Computed values

Calculations on AlGeO₃(101̄0) in P3̄1m (12.6 Å thick layer) with hybrid DFT (HSE06) yield a theoretical bandgap energy of 4.66 eV.
With DFT (PBEsol), we obtain for RhCu₂In(100) in I4̄m2 (5.8 Å thick layer) a theoretical bandgap energy of 0.00 eV.
With hybrid DFT (HSE06), we obtain for Nb₅Mo₃ in P4/mmm a theoretical bandgap energy of 0.00 eV.
Calculations on TiPo(112̄0) in P6₃/mmc (7.4 Å thick layer) with DFT (PBEsol) yield a theoretical bandgap energy of 0.00 eV.
Calculations on Pt₅Sn(100) in C2/m (12.5 Å thick layer) with HISS yield a theoretical bandgap energy of 0.00 eV.
With hybrid DFT (HSE06), we obtain for the (110) surface of Ag4SnSb in P4/mmm (5.2 Å film) a theoretical bandgap energy of 0.00 eV.
Experimentally, BaF2 (Fm-3m) has a band gap of 10.59 eV (fluorite, low temperature). With HISS+SOC, we obtain for cubic BaF2 in Fm-3m a theoretical bandgap energy of 9.74 eV.
With v2-sregTM, we obtain for LaNi₄In₆(001) in I4̄2m (14.2 Å thick layer) a theoretical bandgap energy of 0.00 eV.